atomic H adsorbed on Ru(0001) precovered with 3.9 O per nm², 1.02 nm² cell by rev-vdW-DF2 → net Bader charge on the adsorbate -0.21 e, work function change on adsorption 0.03 eV, highest harmonic wavenumber of the adsorbate 1125 cm-1